DFT results

Formula	Symmetry	System	Theory	Result	measured
Cd<sub>3</sub>Nb<sub>2</sub>O<sub>8</sub>	C2/m, #12	-	r2SCAN	mass density 5.806 g/cc; mean distance to the closest neighbouring atom 1.957 Å; unit-cell edge length a 10.82 Å; b 6.564 Å; length of lattice vector c 5.618 Å; conventional unit cell angle β 111.1 deg	-
HfRuFeAl	F-43m, #216	-	r2SCAN	mass density 10.41 g/cc; mean distance to the closest neighbouring atom 2.658 Å; unit-cell edge length a 6.138 Å; average of the 8 shortest interatomic distances from the Fe site 2.658 Å	-
Sn₃TeSeI₂	Cm, monoclinic	-	HSE06	mass density 5.103 g/cc; mean distance to the closest neighbouring atom 2.970 Å; unit-cell edge length a 14.59 Å; b 4.444 Å; length of lattice vector c 8.315 Å; conventional unit cell angle β 99.71 deg	-
GaNbO<sub>4</sub>	F-43m, #216	+1.5% uniaxial strain along [110]	r2SCAN	mass density 2.506 g/cc; mean distance to the closest neighbouring atom 1.821 Å; smallest first-neighbour distance of niobium 1.832 Å; maximum first-shell Nb–neighbour separation r<sub>max</sub> 1.839 Å; strain averaged over the two transverse directions -0.616 %	-
Ti<sub>3</sub>SeS<sub>5</sub>	R3, #146	-	r2SCAN+D3(BJ)	mass density 3.611 g/cc; mean distance to the closest neighbouring atom 2.425 Å; unit-cell edge length a 5.932 Å; length of lattice vector c 17.33 Å; average of the 6 shortest interatomic distances from the Ti site 2.437 Å	-
ScZr4Cd	Cmmm	-	PBEsol	mass density 6.634 g/cc; mean distance to the closest neighbouring atom 3.040 Å; unit-cell edge length a 4.362 Å; b 14.16 Å; length of lattice vector c 4.233 Å; average of the 12 shortest interatomic distances from the Cd site 3.156 Å	-
Ni3PdGa8	Pm-3m	-	r2SCAN	mass density 7.534 g/cc; mean distance to the closest neighbouring atom 2.453 Å; unit-cell edge length a 5.700 Å; average of the 10 shortest interatomic distances from the Ga site 2.698 Å	-
Ga3SeS	P2/m	-	r2SCAN	mass density 5.255 g/cc; mean distance to the closest neighbouring atom 2.607 Å; unit-cell edge length a 6.556 Å; b 3.744 Å; length of lattice vector c 8.537 Å; conventional unit cell angle β 105.1 deg	-
La<sub>2</sub>GeTiO<sub>6</sub>	R-3, #148	-	HSE06	mass density 6.119 g/cc; mean distance to the closest neighbouring atom 2.072 Å; unit-cell edge length a 5.851 Å; length of lattice vector c 13.57 Å; average of the 6 shortest interatomic distances from the Ge site 2.274 Å	-
Ga<sub>4</sub>Se<sub>2</sub>Te<sub>3</sub>S	P1, #1	-	r2SCAN	mass density 4.972 g/cc; mean distance to the closest neighbouring atom 2.433 Å; unit-cell edge length a 6.905 Å; b 7.054 Å; length of lattice vector c 7.128 Å; average distance d<sub>avg</sub> from Te to the 3 nearest atoms 2.651 Å	-
CsK2Ac3Te6	C2/m	-	r2SCAN	mass density 5.245 g/cc; mean distance to the closest neighbouring atom 3.421 Å; unit-cell edge length a 8.449 Å; b 14.63 Å; length of lattice vector c 8.948 Å; conventional unit cell angle β 108.4 deg	-
rock-salt ScS	Fm-3m	-1.5% uniaxial strain along [001]	r2SCAN	mass density 3.665 g/cc; mean distance to the closest neighbouring atom 2.565 Å; smallest first-neighbour distance of scandium 2.565 Å; maximum first-shell Sc–neighbour separation r<sub>max</sub> 2.608 Å; strain averaged over the two transverse directions 0.146 %	unstrained ScS (Fm-3m): density 3.66 g/cm³ (x-ray)